Simulation summary

We ran a search for surface states (r2SCAN) on orthorhombic Cu2SrGeSe4 (Ama2, #40) (face: (0 1 0)) (remark: may differ on a face or cut of like energy) and found that its calculated total extent of surface states into the band gap is 0.15 eV, its calculated intrusion of filled surface bands into the bulk gap is 0.13 eV and its calculated extent of unoccupied surface states into the band gap is 0.02 eV.

We ran G0W0 from r2SCAN on rhombohedral Al2CaSb2O7 (R32, #155) and found that its calculated G₀W₀ gap is 5.44 eV.